First-principles data

We ran r2SCAN on KRhTeO6 in P312, trigonal and found that its Te–O nearest-neighbor distance is 1.94 Å, its Rh–O nearest-neighbor distance is 1.96 Å and its K–O nearest-neighbor distance is 2.76 Å.
When ThCo2As2 in P4/nmm is calculated with r2SCAN, the Co–As nearest-neighbor distance is 2.33 Å and the Th–Co nearest-neighbor distance is 3.08 Å.
When CaScAlSiO6 in P21/c is calculated with r2SCAN, the Si–O nearest-neighbor distance is 1.61 Å, the Al–O nearest-neighbor distance is 1.72 Å, the Sc–O nearest-neighbor distance is 1.97 Å and the Ca–O nearest-neighbor distance is 2.33 Å.
We ran r2SCAN+U on Li8Mn2Pa2O11 in P1, triclinic and found that its Li–O nearest-neighbor distance is 1.88 Å, its Mn–O nearest-neighbor distance is 2.05 Å and its Pa–O nearest-neighbor distance is 2.06 Å.
When Nb12AuGa3 in Pmmm, orthorhombic is calculated with r2SCAN, the nearest-neighbour Nb–Nb distance is 2.53 Å, the Nb–Ga nearest-neighbor distance is 2.87 Å and the Nb–Au nearest-neighbor distance is 2.88 Å.
When Ta4GeC2As in P-6m2, hexagonal is calculated with r2SCAN, the Ta–C nearest-neighbor distance is 2.21 Å, the Ta–As nearest-neighbor distance is 2.65 Å and the Ta–Ge nearest-neighbor distance is 2.68 Å.
When TlMgVO4 in F-43m is calculated with r2SCAN, the V–O nearest-neighbor distance is 1.70 Å, the Mg–O nearest-neighbor distance is 1.90 Å and the Tl–O nearest-neighbor distance is 3.46 Å.
We ran r2SCAN on CaHf2Pt2 in I4/mmm and found that its nearest-neighbour Pt–Pt distance is 2.63 Å, its Hf–Pt nearest-neighbor distance is 2.67 Å and its Ca–Pt nearest-neighbor distance is 3.50 Å.
When Ce2Te4O11Cl2 in P-1, triclinic is calculated with r2SCAN, the Te–O nearest-neighbor distance is 1.84 Å, the Ce–O nearest-neighbor distance is 2.16 Å and the Te–Cl nearest-neighbor distance is 2.78 Å.
When Sc5IrAu4 in P4/mmm, tetragonal is calculated with r2SCAN, the Sc–Ir nearest-neighbor distance is 2.82 Å and the Sc–Au nearest-neighbor distance is 2.91 Å.
When SrSnSe3 in Pnma, orthorhombic is calculated with r2SCAN+rVV10, the Sn–Se nearest-neighbor distance is 2.60 Å and the Sr–Se nearest-neighbor distance is 3.19 Å.
When Y3Sc3CoIn2 in P-62m is calculated with r2SCAN, the Sc–Co nearest-neighbor distance is 2.66 Å and the Y–In nearest-neighbor distance is 3.17 Å.
We ran r2SCAN+rVV10 on SrLa2SnO in P4/mmm, tetragonal and found that its La–O nearest-neighbor distance is 2.52 Å, its Sr–O nearest-neighbor distance is 2.55 Å and its Sr–Sn nearest-neighbor distance is 3.56 Å.
When AgCuAsO4 in I-4, tetragonal is calculated with r2SCAN, the As–O nearest-neighbor distance is 1.70 Å, the Cu–O nearest-neighbor distance is 1.95 Å and the Ag–O nearest-neighbor distance is 2.37 Å.
We ran r2SCAN+rVV10 on TlLuGeTe3 in P21/m, monoclinic and found that its Ge–Te nearest-neighbor distance is 2.69 Å, its Lu–Te nearest-neighbor distance is 2.99 Å and its Tl–Te nearest-neighbor distance is 3.38 Å.
We ran r2SCAN on Ba3Sr2Ca4 in C2/m, monoclinic and found that its nearest-neighbour Ca–Ca distance is 3.97 Å, its Sr–Ca nearest-neighbor distance is 4.11 Å, its Ba–Ca nearest-neighbor distance is 4.21 Å and its nearest-neighbour Ba–Ba distance is 4.24 Å.